{"formula": "Co-Al compound CoAl", "sg": "P3m1", "case": "(11-20) facet, 5.3 Å film", "xc": "HSE03", "remark": "doubtful: it includes the strain energy of another functional's geometry", "surface energy σ [J m⁻²]": 1.54}
{"formula": "Ta-Sn compound TaSn2", "sg": "I4/mcm", "case": "(101) facet, 6.5 Å film", "xc": "hybrid DFT (HSE06)", "remark": "doubtful: it includes the strain energy of another functional's geometry", "surface energy σ [J m⁻²]": 1.12}
{"formula": "Sr-La-Ag compound SrLa2Ag", "sg": "P4mm", "case": "(110) facet, 8.0 Å film", "xc": "hybrid DFT (HSE06)", "remark": "doubtful: it includes the strain energy of another functional's geometry", "surface energy σ [J m⁻²]": 0.57}
{"formula": "SrLaCuSe3 (strontium lanthanum copper selenide)", "sg": "P21/m", "case": "(010) facet, 8.2 Å film", "xc": "DFT (PBEsol)", "surface energy σ [J m⁻²]": 0.69}
{"formula": "La2ZnCrO6 (lanthanum zinc chromium oxide)", "sg": "R-3", "case": "(11-20) facet, 11.1 Å film", "xc": "DFT (r2SCAN)", "remark": "doubtful: the reference from which the result counts may be unsound", "surface energy σ [J m⁻²]": 0.95}
{"formula": "B11 TiAu", "sg": "P4/nmm", "case": "(100) facet, 5.0 Å film", "xc": "DFT (r2SCAN)", "surface energy σ [J m⁻²]": 2.04}
{"formula": "Y6PSe3S2", "sg": "C2/m", "case": "(010) surface, 5.9 Å film", "xc": "DFT (r2SCAN)", "surface energy σ [J m⁻²]": 1.03}
{"formula": "NbVO5 (niobium vanadium oxide)", "sg": "P21/m", "case": "(010) facet, 7.4 Å film", "xc": "MACE-MPA-0 (machine-learned potential)", "surface energy σ [J m⁻²]": 0.50}
{"formula": "SrPd2Si2 (strontium palladium silicide)", "sg": "I4/mmm", "case": "(100) facet, 6.4 Å film", "xc": "DFT (r2SCAN)", "surface energy σ [J m⁻²]": 1.06}
{"formula": "Ti-Cu compound TiCu2", "sg": "P6/mmm", "case": "(10-10) facet, 10.9 Å film", "xc": "EAM (force field)", "surface energy σ [J m⁻²]": 1.65}
{"formula": "MgVN2", "sg": "R-3m", "case": "(10-10) surface, 4.2 Å film", "xc": "hybrid DFT (HSE06)", "remark": "doubtful: it includes the strain energy of another functional's geometry", "surface energy σ [J m⁻²]": 3.09}
{"formula": "ScRuIn", "sg": "P-62m", "case": "(10-10) surface, 17.5 Å film", "xc": "hybrid DFT (HSE06)", "remark": "doubtful: it includes the strain energy of another functional's geometry", "surface energy σ [J m⁻²]": 1.42}
{"formula": "HfNiGe (hafnium nickel germanide)", "sg": "F-43m", "case": "(110) facet, 8.2 Å film", "xc": "SevenNet-l3i5 (machine-learned potential)", "surface energy σ [J m⁻²]": 1.56}
{"formula": "Sc-Au-Ag compound Sc6Au5Ag", "sg": "Cmmm", "case": "(010) facet, 21.5 Å film", "xc": "hybrid DFT (HSE06)", "remark": "doubtful: it includes the strain energy of another functional's geometry", "surface energy σ [J m⁻²]": 1.21}
{"formula": "Mg2Y3Au2AgIn", "sg": "Amm2", "case": "(110) facet, 7.7 Å film", "xc": "DFT (PBEsol)", "surface energy σ [J m⁻²]": 1.29}
{"formula": "Ni2SeTe2", "sg": "P-1", "case": "(001) facet, 9.9 Å film", "xc": "hybrid DFT (HSE06)", "remark": "doubtful: it includes the strain energy of another functional's geometry", "surface energy σ [J m⁻²]": -0.07}
{"formula": "Mg-La-Ir-Pd compound Mg3La3IrPd2", "sg": "P-62m", "case": "(10-10) facet, 19.4 Å film", "xc": "PET-OMat-S (machine-learned potential)", "surface energy σ [J m⁻²]": 0.81}
{"formula": "ordered K0.5Li0.5CuBr2", "sg": "I222", "case": "(001) facet, 12.5 Å film", "xc": "PBEsol+D3(BJ)", "remark": "doubtful: it includes the strain energy of another functional's geometry", "surface energy σ [J m⁻²]": 0.24}
{"formula": "MgZrN2 (magnesium zirconium nitride)", "sg": "I41/amd", "case": "(110) facet, 11.0 Å film", "xc": "HISS", "remark": "doubtful: it includes the strain energy of another functional's geometry", "surface energy σ [J m⁻²]": 2.97}
{"formula": "Mg-La-Al compound MgLa3Al2", "sg": "P-3m1", "case": "(10-10) facet, 9.3 Å film", "xc": "DFT (r2SCAN)", "surface energy σ [J m⁻²]": 0.94}
{"formula": "In-Ga-Bi compound In8GaBi2", "sg": "Immm", "case": "(001) facet, 8.1 Å film", "xc": "PET-OMAD-S (machine-learned potential)", "surface energy σ [J m⁻²]": 0.44}
{"formula": "BaSiTe3", "sg": "P-1", "case": "(100) facet, 5.6 Å film", "xc": "PBEsol+D3(BJ)", "remark": "doubtful: it includes the strain energy of another functional's geometry", "surface energy σ [J m⁻²]": 0.32}
{"formula": "Ti-Pt compound TiPt", "sg": "P4/mmm", "case": "(110) facet, 5.9 Å film", "xc": "MEAM (force field)", "surface energy σ [J m⁻²]": 2.87}
{"formula": "Fe-Co compound Fe3Co", "sg": "P4/nmm", "case": "(100) facet, 5.6 Å film", "xc": "SevenNet-l3i5 (machine-learned potential)", "surface energy σ [J m⁻²]": 2.70}